Simulation summary

* BaSn$_{2}$S$_{5}$ in Pccn, for T = 600 K: r²SCAN+rVV10 median phonon group velocity (heat-carrying modes, κ$_{max}$ direction) 1.6 km/s, median phonon lifetime (heat-carrying modes, κ$_{max}$ direction) 4.3 ps
* EuI$_{2}$ in Pnma: r²SCAN+rVV10 specific heat at constant volume at 298 K 0.182 J/(g K)